Simulation summary

Hf₂CO (space group R3m), in the unit cell of Hf₂CN by PBEsol → c-axis resistivity–mean free path product 15.14 10⁻¹⁶ Ω m²